Computed values

NbWMo in Cmme, at 16 GPa
functional: LDA
remark: doubtful: it includes the strain energy of another functional's geometry
enthalpy relative to the C2/m structure: 10.67 meV/atom